We ran r²SCAN on NiSi2 (Fm-3m) and found that its mean density of states in a window of roughly ±0.4 eV centred on E$_{F}$ is 0.264 states/eV per atom.
We ran AM05 on rhombohedral bismuth ferrite (remark: not the ground state) and found that its mean density of states in a window of roughly ±0.4 eV centred on E$_{F}$ is 0.598 states/eV per atom, its spin polarization near the Fermi level is -57.10 % and its largest atomic spin magnetic moment is 2.843 Bohr magnetons. Experimentally, it has an ordered moment of 3.8 μB (for Fe, approximate).
We ran PBE on Co$_{2}$PdPtNi$_{2}$ (P3m1) (1/1 SL) and found that its mean density of states in a window of roughly ±0.4 eV centred on E$_{F}$ is 1.162 states/eV per atom, its spin polarization near the Fermi level is -64.63 % and its largest atomic spin magnetic moment is 1.843 Bohr magnetons.
When HfNbCN (R3m) (4/4 SL) is calculated with PBEsol, the mean density of states in a window of roughly ±0.4 eV centred on E$_{F}$ is 0.321 states/eV per atom.